Within r2SCAN+rVV10, Sn$_3$PoS$_8$ (R$\bar{3}$m, rhombohedral) is found to have a volume of 24 Å³/atom.
Mn$_6$N (C2/m, monoclinic) was studied in r²SCAN, where its volume equals 13 Å³/atom.
Ag3BiS3 (R-3) was studied in r²SCAN, where its volume equals 23 Å³/atom.
La$_2$AgZn$_2$ (C2/m, monoclinic) was studied in r²SCAN, where its volume equals 25 Å³/atom.